First-principles data

Within r2SCAN, TiSn6O8 [P21/c] is found to have a G-modulus of 24 GPa and a Young's modulus of 57 GPa.